Within HSE06 hybrid DFT, the (110) surface plane of NbPt3Al2 intermetallic (space group No. 123) (8.0 Å thick) (remark: doubtful: it includes the strain energy of another functional's geometry) is found to have a surface energy of 1.88 J/m². Within r2SCAN+SOC, the (001) surface plane of YIr4Ga6 intermetallic (space group No. 121) (9.2 Å thick) (remark: doubtful: it includes the strain energy of another functional's geometry) is found to have a surface energy of 1.76 J/m². The (11-20) surface plane of lanthanum phosphide (La3P2) (space group No. 166) (4.1 Å thick) was studied in r2SCAN+SOC (remark: doubtful: it includes the strain energy of another functional's geometry), where its surface energy equals 0.93 J/m². Within PET-OMat-S (machine-learned potential), the (100) surface plane of Ti3Au4 intermetallic (space group No. 139) (5.0 Å thick) is found to have a surface energy of 1.70 J/m².